First-principles data

compound  case  functional  remark  O K-edge absorption onset at a cross section of 0.25 Mb [eV]  center of mass of the O K-edge XAS spectrum between 528 and 548 eV [eV]  O K-edge XAS peak position (1st of 4 peaks) [eV]  position of the 2nd of 4 oxygen K-edge absorption peaks [eV]  O K-edge XAS peak energy E_peak (3rd of 4) [eV]  E_peak (O K-edge XAS, peak 4 of 4) [eV]
low-density a-InGaZnO4 model with ρ = 5.53 g·cm⁻³  O atom (neighbours Zn at 1.91 Å (which has 4 O), Zn at 2.04 Å (4 O), In at 2.18 Å (6 O), In at 2.25 Å (5 O)), defect-free, melt-quenched sample 1, broadened by 1 eV, energy scale aligned to the experimental peak of ZnO  r2SCAN with half a core hole  such values missed their lab check; a learned potential made the glass  531.60  538.66  533.2  536.3  539.4  545.7